Computed values

| crystal | symmetry | measured | functional | result |
|---|---|---|---|---|
| CsCrBrCl2 | I4/mcm, No. 140 | - | r2SCAN+U+rVV10 | net magnetic moment μ 0.8 μ_B/atom |
| MnFe2O4 | Ima2 | MnFe2O4 (Fd-3m): density = 4.99 g/cm³ (polycrystal, X-ray density) | r2SCAN+U | theoretical density 4.93 g/cm3 |